{"formula": "monoclinic RbCuSiS3", "sg": "C2/c", "xc": "r2SCAN+rVV10", "modulus of rigidity (G) [GPa]": 18, "modulus of elasticity [GPa]": 47}
{"formula": "KTh2Ga2Ge2N2", "sg": "R-3m", "xc": "r2SCAN+rVV10", "modulus of rigidity (G) [GPa]": 42, "modulus of elasticity [GPa]": 104}
{"formula": "orthorhombic rubidium gadolinium scandium oxide Rb5Gd2Sc3O10", "sg": "Cmcm", "xc": "r2SCAN+rVV10", "modulus of rigidity (G) [GPa]": 56, "modulus of elasticity [GPa]": 142}
{"formula": "orthorhombic intermetallic ZrGa2", "sg": "Cmmm", "xc": "DFT-r2SCAN", "modulus of rigidity (G) [GPa]": 70, "modulus of elasticity [GPa]": 174}
{"formula": "tetragonal yttrium titanium silicide YTiSi", "sg": "I4/mmm", "xc": "DFT-r2SCAN", "modulus of rigidity (G) [GPa]": 62, "modulus of elasticity [GPa]": 152}
{"formula": "double perovskite barium indium tantalate", "xc": "DFT-r2SCAN", "modulus of rigidity (G) [GPa]": 89, "modulus of elasticity [GPa]": 226}
{"formula": "Pt5Si3", "sg": "Pbam", "xc": "DFT-r2SCAN", "modulus of rigidity (G) [GPa]": 35, "modulus of elasticity [GPa]": 99}
{"formula": "monoclinic uranium molybdenum carbide U2Mo2C3", "sg": "C2/m", "xc": "DFT-r2SCAN", "modulus of rigidity (G) [GPa]": 92, "modulus of elasticity [GPa]": 228}
{"formula": "cubic Ti4C3N", "sg": "Pm-3m", "xc": "DFT-r2SCAN", "modulus of rigidity (G) [GPa]": 210, "modulus of elasticity [GPa]": 502}
{"formula": "Sc5As4Te", "sg": "Immm", "xc": "DFT-r2SCAN", "modulus of rigidity (G) [GPa]": 59, "modulus of elasticity [GPa]": 143}
{"formula": "LaAgPoO", "sg": "P4/nmm", "xc": "DFT-r2SCAN", "modulus of rigidity (G) [GPa]": 30, "modulus of elasticity [GPa]": 78}
{"formula": "tetragonal ThCoGeN", "sg": "P4/nmm", "xc": "DFT-r2SCAN", "modulus of rigidity (G) [GPa]": 50, "modulus of elasticity [GPa]": 129}
{"formula": "monoclinic samarium yttrium gold antimonide Sm2YAu3Sb4", "sg": "Cc", "xc": "DFT-r2SCAN", "modulus of rigidity (G) [GPa]": 43, "modulus of elasticity [GPa]": 111}
{"formula": "triclinic nickel osmium oxide Ni37Os2O40", "sg": "P1", "xc": "r2SCAN+U", "modulus of rigidity (G) [GPa]": 93, "modulus of elasticity [GPa]": 242}
{"formula": "trigonal Bi6Zn2Te4Se2S5", "sg": "P-3m1", "xc": "r2SCAN+rVV10", "modulus of rigidity (G) [GPa]": 19, "modulus of elasticity [GPa]": 48}
{"formula": "tetragonal Ba3GeO5", "sg": "I4/mcm", "xc": "DFT-r2SCAN", "modulus of rigidity (G) [GPa]": 39, "modulus of elasticity [GPa]": 101}